First-principles data

formula  space group  case  functional  remark  result
titanium(III) nitride  Fm-3m  free-standing (100) nanofilm (thickness 0.85 nm), thickness 4 ML, temperature 300 K, current direction [001]  RPBE on rescaled r²SCAN geometries  not checked against measurements  G_ball/W (ΔEF = -0.2 eV) 9.91 G₀/nm; G_ball/W (ΔEF = -0.1 eV) 10.4 G₀/nm; G_ball/W (ΔEF = +0.1 eV) 13.3 G₀/nm; G_ball/W (ΔEF = +0.2 eV) 14.3 G₀/nm
molybdenum  Im-3m  free-standing (100) nanofilm (thickness 2.37 nm), thickness 15 ML, temperature 300 K, current direction [011]  RPBE on rescaled r²SCAN geometries  not checked against measurements  G_ball/W (ΔEF = -0.2 eV) 24.6 G₀/nm; G_ball/W (ΔEF = -0.1 eV) 23.4 G₀/nm; G_ball/W (ΔEF = +0.1 eV) 25.5 G₀/nm; G_ball/W (ΔEF = +0.2 eV) 28.2 G₀/nm
copper  Fm-3m  free-standing (111) nanofilm (thickness 1.24 nm), 6 atomic planes, ordered array of 9 H adatoms per nm² on the upper surface, at 300 K, current flow in the [1-21] direction  RPBE on rescaled r²SCAN geometries  not checked against measurements  G_ball/W (ΔEF = -0.2 eV) 13.3 G₀/nm; G_ball/W (ΔEF = -0.1 eV) 13.8 G₀/nm; G_ball/W (ΔEF = +0.1 eV) 13.4 G₀/nm; G_ball/W (ΔEF = +0.2 eV) 13.4 G₀/nm
Rh  Fm-3m  free-standing 0.66 nm thick (111) film, 3 atomic layers, with 8 F atoms/nm² adsorbed in an ordered layer on the top face, 300 K, current along [1-21]  RPBE on rescaled r²SCAN geometries  not checked against measurements  G_ball/W (ΔEF = -0.2 eV) 13.9 G₀/nm; G_ball/W (ΔEF = -0.1 eV) 14.7 G₀/nm; G_ball/W (ΔEF = +0.1 eV) 13.2 G₀/nm; G_ball/W (ΔEF = +0.2 eV) 13.3 G₀/nm
ruthenium monoaluminide  Pm-3m  free-standing (110) nanofilm (thickness 2.32 nm), thickness 11 ML, temperature 300 K, current direction [001]  RPBE on rescaled r²SCAN geometries  not checked against measurements; functionals differ widely on its moments  Sharvin conductance per unit width 34.4 G₀/nm; ballistic conductance per unit area 1.13 ×10¹⁵ S/m²; specific ballistic conductance (G/A) divided by its bulk value 0.914; conductivity normalised by its bulk value at the same constant τ 0.755
iridium  Fm-3m  free-standing (110) nanofilm (thickness 0.41 nm), thickness 3 ML, temperature 300 K, current direction [001]  RPBE on rescaled r²SCAN geometries  not checked against measurements  G_ball/W (ΔEF = -0.2 eV) 5.89 G₀/nm; G_ball/W (ΔEF = -0.1 eV) 5.46 G₀/nm; G_ball/W (ΔEF = +0.1 eV) 10.9 G₀/nm; G_ball/W (ΔEF = +0.2 eV) 10.1 G₀/nm
molybdenum monophosphide  P-6m2  free-standing (0001) nanofilm (thickness 4.93 nm), thickness 31 atomic layers, two Mo-terminated surfaces, T = 300 K, I ∥ [1-100]  PBEsol + non-self-consistent spin-orbit coupling on rescaled r²SCAN geometries  not checked against measurements  Sharvin conductance per unit width 38.1 G₀/nm; ballistic conductance per unit area 0.602 ×10¹⁵ S/m²; specific ballistic conductance (G/A) divided by its bulk value 0.973; conductivity normalised by its bulk value at the same constant τ 0.768
MoSi2  I4/mmm  free-standing 3.13 nm thick (001) film, 24 atomic layers, both faces Si-terminated and cut 1.29 Å above the next Mo layer, 300 K, current along [110]  PBEsol on rescaled r²SCAN geometries  not checked against measurements  G_ball/W (ΔEF = -0.2 eV) 7.88 G₀/nm; G_ball/W (ΔEF = -0.1 eV) 6.45 G₀/nm; G_ball/W (ΔEF = +0.1 eV) 8.78 G₀/nm; G_ball/W (ΔEF = +0.2 eV) 10.0 G₀/nm
nickel monoaluminide  Pm-3m  free-standing (111) nanofilm (thickness 1.07 nm), 13 atomic layers thick, Al-terminated top and bottom, top side covered with 7.1 ordered F adatoms per nm², current in the [10-1] direction at 300 K  DFT-r2SCAN  not checked against measurements  Sharvin conductance per unit width 9.02 G₀/nm; ballistic conductance per unit area 0.651 ×10¹⁵ S/m²; specific ballistic conductance (G/A) divided by its bulk value 0.633; conductivity normalised by its bulk value at the same constant τ 0.510; ballistic conductance normalized to the clean-film value in the same crystallographic direction 0.957
cobalt disilicide  Fm-3m  free-standing (100) nanofilm (thickness 1.24 nm), 9 atomic layers thick, Si-terminated top and bottom, top side covered with 7.1 ordered Cl adatoms per nm², current in the [011] direction at 300 K  DFT-r2SCAN  not checked against measurements  Sharvin conductance per unit width 12.7 G₀/nm; ballistic conductance per unit area 0.796 ×10¹⁵ S/m²; specific ballistic conductance (G/A) divided by its bulk value 0.997; conductivity normalised by its bulk value at the same constant τ 0.807; ballistic conductance normalized to the clean-film value in the same crystallographic direction 0.956
IrAl  Pm-3m  free-standing 1.48 nm thick (110) film, 7 atomic layers, 300 K, current along [001]  PBEsol + non-self-consistent spin-orbit coupling on rescaled r²SCAN geometries  not checked against measurements  Sharvin conductance per unit width 11.0 G₀/nm; ballistic conductance per unit area 0.578 ×10¹⁵ S/m²; specific ballistic conductance (G/A) divided by its bulk value 1.77; conductivity normalised by its bulk value at the same constant τ 1.51
scandium trialuminide  Pm-3m  free-standing (111) nanofilm (thickness 1.89 nm), 8 atomic planes, ordered array of 3.5 F adatoms per nm² on the upper surface, at 300 K, current flow in the [10-1] direction  PBEsol on rescaled r²SCAN geometries  not checked against measurements  Sharvin conductance per unit width 8.12 G₀/nm; ballistic conductance per unit area 0.334 ×10¹⁵ S/m²; specific ballistic conductance (G/A) divided by its bulk value 0.580; conductivity normalised by its bulk value at the same constant τ 0.298; ballistic conductance normalized to the clean-film value in the same crystallographic direction 0.885
NiSi  Pnma  free-standing 1.17 nm thick (010) film, 7 atomic layers, with 3.5 O atoms/nm² adsorbed in an ordered layer on the top face, 300 K, current along [100]  PBEsol on rescaled r²SCAN geometries  not checked against measurements  Sharvin conductance per unit width 7.11 G₀/nm; ballistic conductance per unit area 0.473 ×10¹⁵ S/m²; specific ballistic conductance (G/A) divided by its bulk value 0.723; conductivity normalised by its bulk value at the same constant τ 0.450; ballistic conductance normalized to the clean-film value in the same crystallographic direction 0.788